Simulation summary

1. F-doped Σ5 (310)[001] symmetric tilt grain boundary of bcc Mo, Γ = 1/0.78 atoms/nm²: RPBE (remark: the same calculation in r2SCAN missed its lab check) min E_seg vs. substitutional solute in bulk Mo (E_seg < 0: segregation favored) -2.11 eV